Task: estimate the PBEsol result for a (110) slab of zirconium nitride (Zr$_4$N) (space group No. 64) (d$_{slab}$ = 5.6 Å).
Answer: density of states within about 0.2 eV of the Fermi level 1.042 states/eV per atom

Task: estimate the r2SCAN result for CoPt$_2$ intermetallic (space group No. 63).
Answer: density of states within about 0.2 eV of the Fermi level 0.805 states/eV per atom, spin polarisation near the Fermi level -47.46 % and largest spin moment on one atom 2.135 μB

Task: estimate the r2SCAN+D3(BJ) result for a (100) slab of Ag$_2$GeS$_2$Se (space group No. 36) (d$_{slab}$ = 17.7 Å).
Answer: ionization energy 5.67 eV

Q: What does r2SCAN give for rhodium nickel phosphide (RhNiP) (space group No. 157)?
A: The lattice constant a is 5.924 Å and the lattice constant c is 3.504 Å.

Task: estimate the r2SCAN result for Ga7As5Sb2 (space group Cm).
Answer: lattice constant a 7.110 Å, lattice constant b 4.105 Å and lattice constant c 23.61 Å

Task: estimate the r2SCAN+D3(BJ) result for a 2D form of Mo$_2$NbSe$_4$Te$_2$ (space group No. 8) (1 ML).
Answer: formation energy -0.55 eV per atom

Q: What does HSE06 give for a Pb-on-Si substitution in stannite ZnCu$_2$SiTe$_4$ (space group No. 121) (1/5 substitution) (remark: doubtful: it includes the strain energy of another functional's geometry)?
A: The substitution energy is 0.28 eV.

Q: What does DD-PBE0 give for AgC2N3 (space group Pnma)?
A: The calculated widest gap near the Fermi level is 5.680 eV and the calculated gap between filled and empty levels is 5.680 eV.

Task: estimate the r2SCAN result for manganese hafnium tin oxide (Mn$_2$HfSnO$_6$) (space group No. 146).
Answer: lattice constant a 5.369 Å and lattice constant c 14.24 Å

Q: What does PET-OMAD-S (machine-learned potential) give for TiNb$_3$Ga$_2$ intermetallic (space group No. 65)?
A: The shear modulus (Hill average) is 51.28 GPa, the Young's modulus (Hill average) is 137.3 GPa, the Poisson's ratio (Hill average) is 0.339, the longitudinal speed of sound in a polycrystal is 5.161 km/s, the transverse speed of sound in a polycrystal is 2.550 km/s and the elastic Debye temperature is 335.7 K.

Task: estimate the HSEsol+SOC result for a Na-on-Ta substitution in D022 tantalum trialuminide (1/9 substitution).
Answer: density of states within about 0.4 eV of the Fermi level 0.153 states/eV per atom

Task: estimate the HSE06 result for a (101) slab of Ti$_3$Ru$_2$ intermetallic (space group No. 123) (d$_{slab}$ = 6.0 Å).
Answer: calculated band gap 0.00 eV

Q: What does HSE06 give for FeMn$_2$CoNi$_8$ intermetallic (space group No. 162)?
A: The calculated band gap is 0.00 eV.

Q: What does HSE06 give for a Bi-on-Cr substitution in cubic Laves phase Cr$_2$Ta (1/16 substitution)?
A: The density of states within about 0.4 eV of the Fermi level is 0.560 states/eV per atom.

Task: estimate the HSE06 result for TlHfS2Cl (space group P21/m).
Answer: volume 27.2 Å³ per atom

Task: estimate the MACE-MPA-0+D3(BJ) (machine-learned potential) result for LiCaAs (space group P4/nmm).
Answer: volume 19.9 Å³ per atom